First-principles data

Q: What does PET-OMAD-S (machine-learned potential) give for monoclinic AgAuCuSn (#11) (remark: without LO-TO splitting)?
A: The maximum zone-center phonon frequency (no LO-TO splitting) is 171 cm⁻¹.